Simulation summary

Task: estimate the PET-OMAD-S (machine-learned potential) result for Al<sub>2</sub>Pd<sub>3</sub> [Fmmm].
Answer: shear modulus (Hill average) 34.66 GPa, Young's modulus (Hill average) 96.95 GPa, highest zone-centre vibration of the computed cell 320.6 cm⁻¹, Poisson's ratio (Hill average) 0.399, longitudinal speed of sound in a polycrystal 4.838 km/s and transverse speed of sound in a polycrystal 1.986 km/s

Q: What does MACE-MPA-0 (machine-learned potential) give for PbCdSn2S4 [C2/m] (-0.75% biaxial strain in the (100) plane)?
A: The volume is 25 Å³/atom.